First-principles data

According to r2SCAN with HSE06 band edges, a native Mg interstitial in magnesium oxide (No. 225) (growth conditions most conducive to defect formation) (remark: further charges may be stable) has a defect formation energy ΔH_D,q (q = +2, E_F = E_V) of -0.87 eV.
At the r2SCAN level, the (0 0 1) surface of Ba4InIr3O12 (No. 12) (In-terminated, with O beneath and, on the other side, O-terminated, with BaO2 beneath) shows a γ_avg of 1.11 J/m2 and a half the trace of the mean surface stress tensor (tensile positive) of 0.8 N/m.
At the r2SCAN+U level, the (1 0 0) surface of cobalt sulfate (No. 62) (O-terminated, with S and 3 O beneath, from the bulk band edges) shows a CBM depth below vacuum of 5.9 eV.
At the r2SCAN level, the (10-11) surface of Ti2InN MAX phase (terminated by half a layer of N, with In beneath) shows a workfunction of 4.0 eV.
At the DD-RSH-CAM level, Tm on Zn's site in ZnRh2Se4 (Fd-3m) (remark: further charges may be stable; 4f levels left out) shows a (1+/0) CTL above the VBM of 1.34 eV and a (1+/0) CTL below the CBM of 0.02 eV.
According to r2SCAN with HSE06 band edges, interstitial S in AgCu2SbS4 (I-42m) (in the growth that favours it most) (remark: further charges may be stable) has an E_form (E_F at midgap) of 1.57 eV.
At the r2SCAN with HSE06 band edges level, Li on Mg's site in MgSeO4 (Cmcm) (in equilibrium with the phases into which the crystal would decompose) (remark: further charges may be stable) shows an E_form (E_F at midgap) of 0.50 eV.
At the HSE06 level, Al on Si's site next to N on O's site in HfSiO4 (I41/amd) (remark: Al_Si–N_O(+6) has rearranged away from the named sites; Al_Si–N_O(+6) may not be converged; Al_Si–N_O(+4) has rearranged away from the named sites) shows a (6+/4+) CTL above the VBM of 0.46 eV and a (6+/4+) CTL below the CBM of 6.78 eV.